Computed values

InGaSn (I4mm) by DFT (r2SCAN) => average Bader volume per In atom 24.4 Å^3, average Bader volume per Ga atom 20.7 Å^3, average Bader volume per Sn atom 26.7 Å^3
LiAuS (Fddd) by DFT (r2SCAN) => average Bader volume per Li atom 3.8 Å^3, average Bader volume per Au atom 25.6 Å^3, average Bader volume per S atom 27.8 Å^3
Sc₄NiIn₁₂ (Im3̄m) by DFT (r2SCAN) => average Bader volume per Sc atom 13.8 Å^3, average Bader volume per Ni atom 15.1 Å^3, average Bader volume per In atom 25.5 Å^3
MnPd3Zn2 (Cmmm) by DFT (r2SCAN) => average Bader volume per Mn atom 11.2 Å^3, average Bader volume per Pd atom 17.1 Å^3, average Bader volume per Zn atom 11.4 Å^3
USc₂NbC₄ (P2/m) by DFT (r2SCAN) => average Bader volume per U atom 15.7 Å^3, average Bader volume per Sc atom 9.5 Å^3, average Bader volume per Nb atom 11.6 Å^3, average Bader volume per C atom 14.3 Å^3
Ba₂FeSe₃ (Pnma) by r²SCAN+rVV10 => average Bader volume per Ba atom 27.3 Å^3, average Bader volume per Fe atom 14.6 Å^3, average Bader volume per Se atom 35.8 Å^3
Ho2Ni2Al (Immm) by DFT (r2SCAN) => average Bader volume per Ho atom 17.0 Å^3, average Bader volume per Ni atom 20.6 Å^3, average Bader volume per Al atom 15.6 Å^3
Rb₂MgGeBr₆ (Fm3̄m) by r²SCAN+rVV10 => average Bader volume per Rb atom 30.4 Å^3, average Bader volume per Mg atom 5.9 Å^3, average Bader volume per Ge atom 16.4 Å^3, average Bader volume per Br atom 38.4 Å^3